Formula  System  Theory  Result
second activated complex formed as HF acts with H₃O⁺ to break the Sn–O bond of SnF₃-OSn(OH)₃ (a cluster mimicking SnO₂) in aqueous solution  3 further explicit waters, etchant at 1 mol/L, its parts already together, a path on which the metal first binds the new group; at this point: Sn-O breaks  B3LYP-D4/C-PCM  d(Sn–O) for the bond to the leaving group 2.943 Å; magnitude of the imaginary frequency ν‡ 94 cm-1
the first intermediate in the aqueous cleavage of the Sn-O bond of Sn(CH3)2(OH)-OSn(OH)2CH3 (a cluster model of a tin-oxo resist) by HF  3 further explicit waters, etchant at 1 mol/L, a path on which the metal first binds the new group; at this point: with the bond whole and a new group other than water on the metal  B3LYP-D4/C-PCM  d(Sn–O) for the bond to the leaving group 2.018 Å; tin–fluorine distance in the new bond 2.103 Å; new bond–leaving group bond angle 90 deg